DFT results

According to DFT-r2SCAN, O vacancy near the amorphous Al₂O₃/amorphous SiO₂ interface (layer: amorphous Al₂O₃, distance from interface 1: 3.7 Å, bonded atoms: 3 Al) (remark: one site in one model; includes a wider rearrangement of the stack; not converged with the cell's size; a lower structure may be missing; the same calculation in HSE06 missed its lab check) has a thermodynamic transition level ε(+2/0) relative to the valence band maximum of amorphous Al₂O₃ of 2.60 eV.
At the scalar-relativistic r2SCAN level, an isolated pair of neutral Pd and Tl atoms (lowest electronic state found, relative to the separate atoms) (remark: not checked against measurements; lacks spin-orbit coupling, which matters here) shows an E_int at R = 1.8 Å of 6.972 eV, an E_int at R = 2 Å of 0.882 eV, an E_int at R = 2.2 Å of -1.495 eV and an E_int at R = 2.4 Å of -2.260 eV.
At the DFT-r2SCAN level, the 90 O atoms in amorphous In-Ga-Zn oxide (In:Ga:Zn = 1:1:2) (defect-free, quenched sample 1) (remark: not checked against measurements; a learned potential made the glass) shows a width (standard deviation) of the distribution of initial-state 1s shifts over oxygen atoms of 0.34 eV, a minimum initial-state O 1s binding energy shift relative to the mean of -0.84 eV and a largest positive deviation of the initial-state O 1s core-electron binding energy (CEBE) from its mean over the atoms of 0.79 eV.
According to PBEsol ΔSCF on r2SCAN+rVV10 geometries, a Cl atom (bonded to 3 Rh of the surface; one of 2 alike) of reacted Si2Cl6 (split into 2 × Cl2Si (on Rh) and 2 × Cl (on Rh)) on adsorbate-free Rh (111) facet (coverage 1.01 × 10¹⁴ cm⁻²) (remark: not checked against measurements; other products may be lower) has a Cl 2p3/2 CLS vs. Si-bonded Cl in gas-phase Si₂Cl₆ (WF of the adsorbate-free surface added) of -2.52 eV.